First-principles data

When YLuCl₂F₄ (No. 139) is calculated with DFT (r2SCAN) (remark: doubtful: the cell and its end members may not have kept one structure), the energy of mixing from YLuF6 and YLuCl6 in the Fm-3m structure is -18.75 meV/atom.
When YLuCl₅F (No. 107) is calculated with AM05 (remark: doubtful: it includes the strain energy of another functional's geometry), the energy of mixing from YLuF6 and YLuCl6 in the Fm-3m structure is 14.63 meV/atom.